crystal  system  method  remark  H-O distance at the transition state (a bond that the reaction forms) [Å]  Hf-O distance at the transition state (a bond that the reaction forms) [Å]  O-H distance at the transition state (a bond that the reaction breaks) [Å]  Hf-O distance at the transition state (a bond that the reaction breaks) [Å]  lower bound on the transition state's imaginary frequency [cm-1]
hydroxylated α-Al₂O₃ substrate, (0001) face, bridging OH site density 15.3 nm⁻²  reaction O-H* + Hf(OtBu)4 → O-Hf(OtBu)3* + tBuOH (first ligand exchange), slab model with a 1.37 nm² lateral cell  r2SCAN+rVV10  crowded by its periodic images  2.06  2.07  0.97  2.00  962
α-cristobalite SiO₂(101) surface with a single-silanol density of 4.9 nm⁻²  reaction O-H* + Hf(OMe)4 → O-Hf(OMe)3* + MeOH (first ligand exchange), slab model with a 1.63 nm² lateral cell  r2SCAN+rVV10  -  1.37  2.35  1.09  2.20  74